formula, space group, system, observed, method, remark, result
rock salt titanium carbide, "Fm-3m, #225", -1.5% uniaxial strain along [111], -, r²SCAN, -, "density of states within about 0.2 eV of the Fermi level 0.132 states/eV per atom; Drude plasma energy (mean over directions) 3.828 eV; Drude plasma energy (in the basal plane) 3.747 eV; Drude plasma energy (along c) 3.986 eV; resistivity times mean free path, ρλ (mean over directions) 23.15 10⁻¹⁶ Ω m²; resistivity times mean free path, ρλ (in the basal plane) 24.63 10⁻¹⁶ Ω m²"
alpha-hafnium, -, -, -, PBE, -, density of states within about 0.2 eV of the Fermi level 0.782 states/eV per atom; mean Fermi velocity 4.058 10⁵ m/s
shandite Rh3Sn2S2, R-3m, -, -, r²SCAN, -, density of states within about 0.2 eV of the Fermi level 0.611 states/eV per atom
B2 IrAl, Pm-3m, at 4 GPa, -, r²SCAN, doubtful, density of states within about 0.2 eV of the Fermi level 0.197 states/eV per atom; mean Fermi velocity 4.315 10⁵ m/s
epsilon-HfH2, I4/mmm, "+1.6% biaxial strain in the (001) plane, other dimensions held", -, RPBE, -, "density of states within about 0.2 eV of the Fermi level 0.185 states/eV per atom; mean Fermi velocity 4.703 10⁵ m/s; energy relative to the unstrained cell 4.464 meV/atom; mean in-plane stress, positive in tension 4.934 GPa"
tetragonal rubidium (Rb), "I4/mmm, #139", -, -, PBEsol+D3(BJ), -, density of states within about 0.2 eV of the Fermi level 0.874 states/eV per atom; mean Fermi velocity 7.220 10⁵ m/s; energy relative to the bcc structure -0.08 meV/atom
hexagonal ordered Zr0.5Hf0.5C, "P-6m2, #187", on the lattice of ZrWC2, -, PBEsol, -, density of states within about 0.2 eV of the Fermi level 0.165 states/eV per atom; mean Fermi velocity 4.921 10⁵ m/s
tetragonal YPd2Si2, "I4/mmm, #139", -, -, r²SCAN, -, "density of states within about 0.2 eV of the Fermi level 0.454 states/eV per atom; Drude plasma energy (mean over directions) 5.544 eV; Drude plasma energy (in the basal plane) 4.707 eV; Drude plasma energy (along c) 6.919 eV; resistivity times mean free path, ρλ (mean over directions) 11.33 10⁻¹⁶ Ω m²; resistivity times mean free path, ρλ (in the basal plane) 15.05 10⁻¹⁶ Ω m²"
alpha-magnesium, -, -, "shear modulus = 17.3 GPa (hcp, polycrystal), Young's modulus = 44.7 GPa, C11 = 58.5 GPa (single crystal, 298 K, adiabatic), C12 = 25 GPa (hexagonal, single crystal, 293 K, isothermal), C13 = 21.7 GPa (hexagonal, single crystal, 293 K, ultrasonic)", PBE, -, density of states within about 0.2 eV of the Fermi level 0.422 states/eV per atom; shear modulus (Hill average) 20.68 GPa; Young's modulus (Hill average) 51.64 GPa; elastic constant C11 57.03 GPa; elastic constant C12 18.82 GPa; elastic constant C13 21.93 GPa
Heusler ScPd2Al, "Fm-3m, #225", -, -, LDA, -, density of states within about 0.2 eV of the Fermi level 0.461 states/eV per atom; mean Fermi velocity 6.383 10⁵ m/s
hexagonal Ni3Pd, "P63/mmc, #194", -, -, PBE, -, density of states within about 0.2 eV of the Fermi level 1.926 states/eV per atom; spin polarisation near the Fermi level -83.09 %; largest spin moment on one atom 0.725 μB
hexagonal close-packed rhenium, -, -, -, vdW-DF-C09, -, "density of states within about 0.2 eV of the Fermi level 0.780 states/eV per atom; Drude plasma energy (mean over directions) 7.793 eV; Drude plasma energy (in the basal plane) 7.149 eV; Drude plasma energy (along c) 8.944 eV; resistivity times mean free path, ρλ (mean over directions) 5.778 10⁻¹⁶ Ω m²; resistivity times mean free path, ρλ (in the basal plane) 6.824 10⁻¹⁶ Ω m²"